Calculated properties

HSE06 hybrid DFT predicts that BeCaB2O5 (C2) has a computed E_g^dir of 7.31 eV. HSE06 hybrid DFT predicts that Cs3BiBr6 (P42/m) has a computed E_g^dir of 4.35 eV. r2SCAN meta-GGA predicts that Ru2InGa3 (C2) has a computed E_g^dir of 0.98 eV. HSE06 hybrid DFT gives TiO4Se (P21/c) a computed E_g^dir of 4.25 eV, a mass density of 4.03 g/cm^3 and a ΔE vs. competing phases of 81 meV per atom. HSE06 hybrid DFT gives Ga2Li2Te3S (C2) a computed E_g^dir of 2.75 eV and a computed band gap with SOC of 2.55 eV. In experiments on InSeBr (CdCl2 type, R-3m), the density is 5.11 g/cm³ (experimental density, not X-ray). HSE06+D3 predicts that InSeBr (Pmmn) has a computed E_g^dir of 1.85 eV and a mass density of 5.67 g/cm^3. HSE06 hybrid DFT predicts that rosiaite-type PbSb2O6 has a computed E_g^dir of 3.75 eV. r²SCAN+rVV10 predicts that YCl3 (P63/mcm) has a computed E_g^dir of 3.93 eV.